First-principles data

PBEsol predicts that Al on Hf's site in a stack of amorphous HfO2 between W(110) electrodes with 6.2 more O per nm² (3.1 Å from the electrode's outer plane at interface 1, in the amorphous HfO2, at a site bonded to 7 O, 8.8×10¹³ per cm²) (remark: one site in one model) has a Bader electrons gained by the electrode from the defect of -0.34 and a net atomic charge of Al from Bader analysis of 2.53 e.
LAK gives the O site occupied by C in a stack of amorphous Al2O3 between two Mo(110) contacts with an extra 6.2 O per nm² (0.9 Å from the terminating plane of the electrode at interface 1, local bonding 1 Al + 3 Mo, density per area 8.9×10¹³ cm⁻²) (remark: one site in one model; the defect moves or rebonds away from this site; includes another atom's leaving its site) a Bader electrons gained by the electrode from the defect of -0.44 and a net atomic charge of C from Bader analysis of -1.91 e.
r²SCAN predicts that interstitial O in a stack of orthorhombic Hf0.5Zr0.5O2 between TiN(111) electrodes (1.4 Å from the outermost electrode layer at interface 1, areal density 6.3×10¹³ cm⁻²) (remark: one site in one model) has a Bader electrons gained by the electrode from the defect of -0.77, a d(O–Ti), shortest bond of the O atom of 2.2 Å and a net atomic charge of O from Bader analysis of -1.45 e.
PBEsol predicts that interstitial H in a stack of monoclinic HfO2(001) between TiN(111) electrodes (0.9 Å from the electrode's outer plane at interface 1, 6.3×10¹³ per cm²) (remark: one site in one model) has a Bader electrons gained by the electrode from the defect of -0.46 and a net atomic charge of H from Bader analysis of -0.64 e.
HSE06 gives substitutional F at the O site in an amorphous ZrO2 stack between TiN(001) electrodes (2.0 Å from the terminating plane of the electrode at interface 1, local bonding 1 Ti + 3 Zr, density per area 8.6×10¹³ cm⁻²) (remark: one site in one model; includes another atom's leaving its site) a Bader electrons gained by the electrode from the defect of 0.97 and a net atomic charge of F from Bader analysis of -0.83 e.
r²SCAN gives substitutional F at the O site in an amorphous Al2O3 stack between TaN(001) electrodes (2.0 Å from the terminating plane of the electrode at interface 1, local bonding 2 Al + 1 Ta, density per area 8.0×10¹³ cm⁻²) (remark: one site in one model) a Bader electrons gained by the electrode from the defect of 0.56, a d(F–Al), shortest bond of the F atom of 1.78 Å and a net atomic charge of F from Bader analysis of -0.91 e.
HSE06 gives Cl on O's site in a stack of amorphous HfO2 between TaN(001) electrodes with 4.8 more O per nm² (2.0 Å from the electrode's outer plane at interface 1, at a site bonded to 2 Hf + 1 Ta, 8.0×10¹³ per cm²) (remark: one site in one model) a Bader electrons gained by the electrode from the defect of 0.43 and a net atomic charge of Cl from Bader analysis of -0.72 e.